Simulation summary

Co2Cu3Mo (No. 187) | LAK | electronic density of states near the Fermi level (within about 0.2 eV) 0.536 states/eV per atom | spin polarization near the Fermi level -21.26 % | largest local spin magnetic moment μ_spin 2.045 μ_B
InAuTeSe (No. 99) | TPSS | electronic density of states near the Fermi level (within about 0.2 eV) 0.393 states/eV per atom
Mo3W2Nb4 (No. 164), -1% biaxial strain in the (0001) plane | GGA-PBEsol (remark: doubtful) | electronic density of states near the Fermi level (within about 0.2 eV) 0.551 states/eV per atom
Sn2GaLu (No. 129) | r²SCAN-L | electronic density of states near the Fermi level (within about 0.2 eV) 0.396 states/eV per atom